rhombohedral yttrium oxyfluoride (R-3m), Ru interstitial defect (Ru(i)), μi = μi(pure element) for every species by rev-vdW-DF2 with HSE06 band edges (remark: a lower state may be missing; not checked against measurements) => defect formation energy at mid-gap 5.11 eV, lowest-formation-energy charge state at midgap 2 e
rhombohedral Pb2ZrTiO6 (PZT 50/50) (R3m), S substituting for O (S(O)), at the 9b position surrounded by 1 Ti and 1 Zr atoms at 2.05 Å on average, optimal growth conditions for incorporation there, with S and O chemical potentials of -0.92 and -2.09 eV referenced to the pure elements by r²SCAN with HSE06 band edges (remark: not checked against measurements) => defect formation energy at mid-gap 2.30 eV